Simulation summary

Q: What does r2SCAN ΔSCF on r2SCAN+rVV10 geometries give for a surface Rh atom (bonded to 9 Rh, and to O of the adsorbate; 0.1 Å above the adsorbate-free surface's top heavy atom; one of 3 alike) beside reacted N2O (split into N2 (on Rh) and O (on Rh)) on bare Rh(111) (coverage 1.01 per nm²) (remark: other products may be lower)?
A: The BE(Rh 3d5/2) relative to the Fermi edge with single-line experimental calibration is 307.10 eV, the Rh 3d5/2 BE shift from the substrate signal is -0.12 eV, the initial-state part of BE(Rh 3d5/2) − BE(substrate Rh 3d5/2) is -0.20 eV and the Rh 3d5/2 core-level shift from the substrate line (final-state part only) is 0.08 eV.